{"formula": "LiIrSe2", "sg": "P-3m1", "xc": "LDA", "remark": "doubtful", "ε(0)": 20.9}
{"formula": "Ba2SrPbSe4", "sg": "P2/m", "case": "+1.5% biaxial strain in the (001) plane", "xc": "PBEsol", "strain energy per atom [meV/atom]": 2.797, "half-trace of the in-plane stress tensor (compression negative) [GPa]": 0.922}
{"formula": "Mg2CdZn2Se5", "sg": "R3m", "xc": "PBEsol", "θD from the mean sound velocity [K]": 228.2}
{"formula": "Ir2As2TeSe", "sg": "P21", "xc": "PBEsol", "ε(0)": 23.9}
{"formula": "Sc6NiRu2Ir3", "sg": "C2/m", "xc": "r2SCAN+rVV10", "calculated bandgap [eV]": 0.00}
{"formula": "HfTa2Pt2S10", "sg": "C2/m", "case": "+1.5% (100) biaxial strain", "xc": "rVV10", "density of states within about 0.4 eV of the Fermi energy [states/eV per atom]": 0.347, "strain energy per atom [meV/atom]": 3.600, "half-trace of the in-plane stress tensor (compression negative) [GPa]": 1.781}
{"formula": "CaCu2GaAl", "sg": "I-4m2", "xc": "PBEsol", "remark": "without LO-TO splitting", "ω_max(Γ) [cm-1]": 274}
{"formula": "VPd7", "sg": "I4/mmm", "case": "+2% uniaxial strain along [110]", "xc": "PBEsol", "calculated bandgap [eV]": 0.00}
{"formula": "Cs2Na3LiP2", "sg": "Pm", "xc": "r2SCAN", "remark": "doubtful", "harmonic average of the effective mass of holes over crystal directions [m_e]": 1.164}
{"formula": "HgSbP", "sg": "Cm", "case": "uniaxial [010] strain of +1.6%, laterally clamped", "xc": "r2SCAN+D3(BJ)", "average distance from each atom to its closest neighbor [Å]": 2.849, "shortest center-to-vertex distance in the Hg coordination polyhedron [Å]": 3.409, "maximum first-shell Hg–neighbour separation r_max [Å]": 3.766}
{"formula": "HfTiMoPd", "sg": "P4mm", "xc": "PBEsol", "c13 [GPa]": 118.8, "c33 [GPa]": 273.9, "c44 [GPa]": 50.96, "Hill-averaged Poisson ratio": 0.345, "longitudinal sound velocity vl (polycrystalline) [km s⁻¹]": 4.842, "speed of sound (shear waves, polycrystal) [km s⁻¹]": 2.356}
{"formula": "TiWTaC3", "sg": "Imm2", "xc": "SevenNet-l3i5 (machine-learned potential)", "bulk elastic modulus [GPa]": 308}
{"formula": "RbYS2", "sg": "P63/mmc", "case": "(10-10) in-plane biaxial strain of +2.25%, no out-of-plane cell relaxation", "xc": "HSE06+BSE", "lowest direct exciton binding energy [eV]": 0.623, "lowest bright exciton energy [eV]": 3.434, "index of refraction at 589 nm (excitons included)": 2.367}
{"formula": "Ni5Ge", "sg": "C2/m", "xc": "LDA", "density of states within about 0.2 eV of the Fermi energy [states/eV per atom]": 1.406, "spin polarisation of the electronic states near the Fermi level [%]": -13.20, "largest atomic spin magnetic moment [μB]": 0.107}
{"formula": "Mg2ZnS3", "sg": "P-3m1", "xc": "r2SCAN", "formation enthalpy [eV per atom]": -1.34}
{"formula": "Li2TlAsO4", "sg": "I-42m", "xc": "r2SCAN", "remark": "doubtful: two programs disagree under PBEsol", "⟨dNN⟩ (As site, 4-fold coordination) [Å]": 1.702}
{"formula": "TaWRu4Pt2", "sg": "C2/m", "xc": "r2SCAN", "⟨dNN⟩ (Pt site, 12-fold coordination) [Å]": 2.742}
{"formula": "La2YFe3Si6", "sg": "C2/m", "xc": "HSE06", "formation enthalpy [eV per atom]": -0.29}
{"formula": "CsRbKP", "sg": "F-43m", "xc": "TASK", "electron band mass [m_e]": 0.44}
{"formula": "PtPd2", "sg": "Cmcm", "xc": "PET-OMat-S (machine-learned potential)", "remark": "without LO-TO splitting", "ω_max(Γ) [cm-1]": 207}
{"formula": "In2AlP2As", "sg": "P3m1", "xc": "PBEsol", "volume [A^3/atom]": 24.5}
{"formula": "Cu3BiS4", "sg": "P-43m", "xc": "PET-OMAD-S (machine-learned potential)", "volume [A^3/atom]": 19.7}
{"formula": "MoPt2Al", "sg": "P4/mmm", "xc": "HSE06", "remark": "without LO-TO splitting", "ω_max(Γ) [cm-1]": 338}
{"formula": "InGa3N3As", "sg": "Cm", "case": "+2% (010) biaxial strain", "xc": "r2SCAN", "lowest optical phonon frequency at Γ (imaginary shown as negative) [cm-1]": 77.39}